Computed values

r²SCAN run on AgF4Hg (I4/mcm) finished: energy above hull = 0.0 meV/atom, cohesive energy = 2.62 eV/atom, density = 7.58 g/cm³, formation energy with spin-orbit coupling = -1.468 eV/atom